DFT results

[r2SCAN+rVV10] amorphous Si3N4 with 4.3 F and 4.3 NH per nm², etch step (*N)2SiF2 + Cl(g) → (*N)SiClF2 + *N• (Cl• breaking the Si-N back bond, from the Si side; once the site has reacted with 1 HF), starting geometry around one Si atom: Si-F bonds of 1.58 and 1.58 Å, Si-N bonds of 1.73 and 1.74 Å, in a cell of 1.16 nm² (remark: this method missed its lab check on barriers; a barrierless path may exist; a higher saddle may lie on the way; a lower path may exist; any barrier to the etchant's arrival is left out; its edge-sharing tetrahedra may be unusually reactive; one patch of a glass that a learned potential made; one site of one small amorphous model; semilocal DFT tends to lower or remove radicals' barriers; the saddle covers only a later part of the step; the surface is metastable, as it has a lower form): reaction barrier with respect to the adsorbed reactant = 0.88 eV
[DFT-HSE06] B-Nb2O5 (C2/c), Rh on Nb's site (remark: this charge state isn't settled): nearest-neighbor Rh-O distance (charge state -1) = 1.86 Å, displacement of Rh from the lattice site in charge state -1 = 0.20 Å, nearest-neighbor Rh-O distance (charge state -2) = 1.97 Å, displacement of Rh from the lattice site in charge state -2 = 0.23 Å